Simulation summary

- Lu2WO6 in P212121, nitrogen-for-oxygen substitution, crystallographic site 4a located at 0.18, 0.64, 0.82: r2SCAN with HSE06 band edges (remark: further charges may be stable) unpaired electrons (charge +3) 2, unpaired electrons (charge +2) 1, unpaired electrons (charge +1) 0.00, unpaired electrons (charge 0) 1, unpaired electrons (charge -1) 0.00
- SrCu2O2 in I41/amd, hydrogen at an interstitial site: r2SCAN with HSE06 band edges unpaired electrons (charge +1) 0.00, unpaired electrons (charge 0) 1, unpaired electrons (charge -1) 0.00
- Ag2SnTe2S in Cmc21, nitrogen-for-tellurium substitution: r2SCAN+rVV10 with HSE06 band edges unpaired electrons (charge 0) 1, unpaired electrons (charge -1) 0.00
- half-Heusler ScNiBi in F-43m, oxygen-for-bismuth substitution: r2SCAN with HSE06 band edges (remark: further charges may be stable) unpaired electrons (charge -2) 1, unpaired electrons (charge -3) 0.00